Computed values

Task: estimate the rev-vdW-DF2 result for TiVPtTe6 in Cm.
Answer: E_f -0.43 eV atom⁻¹